DFT results

| crystal | space group | method | result |
|---|---|---|---|
| MgNSr3 | Pm-3m | HSE06 hybrid DFT | N(E) within ~0.2 eV of E_F 0.635 states/eV per atom; polycrystalline shear modulus in the Voigt-Reuss-Hill approximation 21.60 GPa; VRH-averaged elastic modulus E 53.57 GPa; c11 60.82 GPa; c12 21.09 GPa; c44 22.85 GPa |
| As2Ga3InP2 | Amm2 | DFT (PBEsol) | ΔH_f -0.29 eV atom⁻¹ |